{"compound": "cubic PbS(100)/cubic SrZrO3(100), lattice match 3", "method": "r2SCAN+rVV10 with HSE06 band edges", "valence band step from the substrate to the film [eV]": 2.30, "conduction band step from the substrate to the film [eV]": -2.10}
{"compound": "R-3m SrNiF6(10-10) on P4/nmm BaHCl(001)", "method": "r2SCAN+rVV10", "work of separation [J m⁻²]": 0.382, "closest atomic contact across the interface [Å]": 2.65, "dipole potential step across the interface [eV]": 1.70}
{"compound": "MnN", "space_group": "F-43m", "method": "r2SCAN+rVV10", "volume [Å^3/atom]": 10.8}
{"compound": "tetragonal SnO2(100) with a monoclinic La2SiO5(010) overlayer, lattice match 3", "method": "r2SCAN+rVV10", "work of separation [J m⁻²]": 1.42, "closest atomic contact across the interface [Å]": 2.01, "dipole potential step across the interface [eV]": -1.95}
{"compound": "AgTaO3/PbTiO3 on PbTiO3(001)", "method": "a dielectric-dependent hybrid + SOC", "valence band step from the second layer to the first layer [eV]": -0.500, "calculated band gap of the first layer [eV]": 3.33, "calculated band gap of the second layer [eV]": 2.47}
{"compound": "SiO2(101) (P41212) with a trigonal PtSe2(0001) overlayer", "method": "r2SCAN+rVV10", "remark": "this method failed a lab check: work of separation", "work of separation [J m⁻²]": 0.772}
{"compound": "P63/mmc WS2(0001) on Fd-3m MgAl2O4(111)", "method": "r2SCAN+rVV10", "work of separation [J m⁻²]": 0.788, "closest atomic contact across the interface [Å]": 2.32, "dipole potential step across the interface [eV]": 0.683}
{"compound": "Mn5B3", "space_group": "I4/mcm", "method": "r2SCAN+rVV10", "r2SCAN+rVV10 work of adhesion to MgO(001) [J m⁻²]": 0.76, "r2SCAN+rVV10 wetting ratio with MgO(001)": 0.12}
{"compound": "bilayer with MoSTe on top of GaSe", "method": "r2SCAN+rVV10", "E_bind [meV/Å²]": 14.7, "van der Waals gap [Å]": 3.71, "interlayer dipole step [eV]": -0.0551}
{"compound": "Cd0.625Zn0.375Se/Zn0.0625Cd0.6875Mg0.25Se heterojunction on a (001) InP substrate", "method": "HSE06 + SOC", "conduction band step from the first layer to the second layer [eV]": 0.0843, "valence band step from the second layer to the first layer [eV]": 0.153, "calculated band gap of the first layer [eV]": 1.62, "calculated band gap of the second layer [eV]": 1.86}
{"compound": "cubic TiRu(110) with a cubic TiRe(110) overlayer", "method": "r2SCAN+rVV10", "work of separation [J m⁻²]": 6.43, "closest atomic contact across the interface [Å]": 2.64, "contact potential difference [eV]": 0.225}
{"compound": "Ga2O3(100) (β-gallia structure)–Ni(111) interface", "method": "r2SCAN+rVV10", "remark": "this method failed a lab check: a work of adhesion's change between two substrates", "work of separation [J m⁻²]": 1.20, "metal–substrate work of adhesion W_a (not exceeding 2σ_metal) [J m⁻²]": 1.20, "equilibrium wetting angle θ_eq [deg]": 121}
{"compound": "hexagonal CaAgAs(10-10)/cubic BaSnO3(100)", "method": "r2SCAN+rVV10 with HSE06 band edges", "valence band step from the substrate to the film [eV]": 3.25}
{"compound": "cubic La2Sn2O7(100) with a tetragonal SrO2(001) overlayer", "method": "r2SCAN+rVV10", "work of separation [J m⁻²]": 0.471, "closest atomic contact across the interface [Å]": 2.37, "dipole potential step across the interface [eV]": -0.532}
{"compound": "orthorhombic Mo2C(010) on triclinic HfZrO4(101) [baddeleyite (-101)]", "method": "r2SCAN+rVV10 with HSE06 band edges", "remark": "this method failed a lab check: a barrier's change between two metals on one substrate", "φ_Bn [eV]": 1.25, "φ_Bp [eV]": 4.12}
{"compound": "cubic CdO(100) with a cubic GaN(110) overlayer", "method": "r2SCAN+rVV10", "work of separation [J m⁻²]": 1.12, "closest atomic contact across the interface [Å]": 2.01, "dipole potential step across the interface [eV]": 1.31}